DFT results

Calculations on lithium on the aluminum site next to scandium on the aluminum site in w-AlN (charge 0, spin 1, about Cs symmetry, nucleus: Li with 4 N at 1.91 to 2.16 Å, part of the defect, 2.15 Å from the atom with the most spin) with PBEsol on HSE06 geometries yield an a_iso(⁷Li) of -5.83 MHz, a ⁷Li dipolar hyperfine coupling T (A∥ = a_iso + 2T) of -0.96 MHz, an e²qQ/h for ⁷Li of 0.25 MHz and a N↑ − N↓ in the atom's Voronoi cell of 0.059 electrons.

With HSE, we obtain for beryllium on the gallium site next to the lithium interstitial in beta-Ga2O3 (charge +1, spin 1/2, on the Ga site with 4 O at a mean 1.84 Å, about Cs symmetry, nucleus: Li with 4 O at 1.78 to 1.97 Å, 1 Be at 2.34 Å and 1 Ga at 2.36 Å, part of the defect, 1.97 Å from the atom with the most spin) an a_iso(⁷Li) of -2.28 MHz, a ⁷Li dipolar hyperfine coupling T (A∥ = a_iso + 2T) of 2.86 MHz, an e²qQ/h for ⁷Li of -0.17 MHz, a N↑ − N↓ in the atom's Voronoi cell of -0.003 electrons and a local p-channel spin population (PAW-sphere projection) of -0.001 electrons.